Simulation summary

With PBEsol, we obtain for diffusion of N atoms along the Σ5 (310) symmetric tilt grain boundary ([001] tilt axis) in bcc Ta (remark: the same calculation in r2SCAN missed its lab check) an Em(N_i) along [001] of 1.31 eV and an Em(N_i) along [1-30] of 1.31 eV.